DFT results

Task: estimate the DFT-PBEsol result for Fe7Cr6 (space group #166) (ε_biax = -1% in the (0001) plane).
Answer: computed energy gap 0.00 eV

Task: estimate the DFT (r2SCAN) result for MnPtZn2 (space group #123) (under an applied pressure of 2.5 GPa).
Answer: computed energy gap 0.00 eV